1. B8NbTaTi2 (Pmmm), neutral boron vacancy (site 1 of 2), 24-atom supercell, referenced to the pure elements: PET-OMAD-S (machine-learned potential) formation energy E_f 1.76 eV
2. 2H-silicon carbide, nitrogen atom occupying a carbon lattice site, sublattice concentration 1/18: DFT (PBEsol) (remark: doubtful) total magnetization of the cell 0.101 Bohr magnetons, maximum local spin moment 0.002 Bohr magnetons
3. lithium tetrabromoaluminate (Cmmm): DFT (PBEsol) unit-cell edge length a 8.410 Å, length of lattice vector b 9.593 Å, unit-cell edge length c 3.740 Å, D_calc 3.891 g/cc, average distance from each atom to its closest neighbor 2.507 Å, shortest nearest-neighbor distance 2.466 Å
4. AlO6Pb2Ta (Fm-3m): revPBE volume 12.6 Å3/atom
5. α-titanium (0001) surface, film thickness 11.5 Å: PET-OMAD-S (machine-learned potential) surface formation energy 1.92 J/m²; vs observed: Ti (P63/mmc): mean surface energy 1.7 J/m²
6. neighborite (sodium magnesium fluoride), (001)-oriented surface, film thickness 8.0 Å: HSE06@PBE electron affinity χ 1.78 eV
7. AsIr2S2Sb (001) surface (P2_1), film thickness 11.8 Å: DFT-LDA (remark: doubtful: it includes the strain energy of another functional's geometry) surface formation energy 1.52 J/m²
8. CoScSeTe (11-20) surface (P3m1), film thickness 7.4 Å: DFT-LDA DOS within ~0.2 eV of E_F 1.121 states/eV per atom